Formula	Symmetry	Functional	Result
Ir5Hf4Y	P4/mmm	r2SCAN	⟨q_Bader⟩(Y) 1.68 e; ⟨q_Bader⟩(Hf) 1.80 e; ⟨q_Bader⟩(Ir) -1.78 e
Hf3NbAl8	R3m	r2SCAN	⟨q_Bader⟩(Hf) 0.92 e; ⟨q_Bader⟩(Nb) 0.15 e; ⟨q_Bader⟩(Al) -0.37 e
lanthanum ditelluride	P4/nmm	r2SCAN+rVV10	occupied Te 5p band centre relative to E_F -2.98 eV
SnAuLa	P6_3mc	r2SCAN	⟨V_Bader⟩(La) 22.9 Å³; ⟨V_Bader⟩(Au) 28.6 Å³; ⟨V_Bader⟩(Sn) 27.6 Å³